First-principles data

Q: What does PBEsol + defect scattering theory give for off-center N on Si's site in NbSi2 [P6222] (remark: not checked against measurements)?
A: The Δρ_0,avg/c in the dilute limit is 67.9 μΩ cm per at.%.

Q: What does PBE0-D3(BJ)/SMD//B3LYP-D4 give for aqueous Si-Si bond oxidation by H2O2 with added HCl in the SiHF2-SiH3 cluster used to model silicon (3 further explicit waters, etchant at 1 mol/L, its parts already together, multistep oxidation) (remark: this method missed its lab check)?
A: The relative Gibbs energy of the pre-reactive complex (25 °C, separated reactants as zero) is 22.2 kJ/mol, the free energy of the adduct intermediate relative to the isolated reactants at 25 °C is 45.0 kJ/mol, the Gibbs energy of the second transition state relative to the separated reactants (2 Si-O bonds form, Si-Si breaks, O-O breaks and H transfer, 25 °C) is 67.9 kJ/mol and the Gibbs free energy change from the separated reactants to the product complex at 25 °C is -512.8 kJ/mol.